compound & space group & theory & valence spin splitting [meV] & valence spin splitting coefficient α [eV Å] & conduction spin splitting [meV] & conduction spin splitting coefficient α [eV Å] \\
\hline
K1 O6 Rb3 Se2 & P$\bar{3}$m1, no. 164 & r²SCAN + spin-orbit coupling & 0.00 & 0.00 & 0.00 & 0.00 \\